DFT results

When Al(C₂H₅)F(a) → AlF(a) + C₂H₅(a) at the Al-terminated NiAl(100) surface is calculated with harmonic transition-state theory on optB88-vdW//rev-vdW-DF2 (remark: the same calculation in rev-vdW-DF2 missed its lab check on barriers), the log10(kf/s⁻¹) at 200 °C is 7.7, the log10(kf/s⁻¹) at 300 °C is 8.5, the log10(kf/s⁻¹) at 400 °C is 9.1 and the log10 of the reverse rate constant in s⁻¹ at 300 °C, per site at unit coverages is 5.0.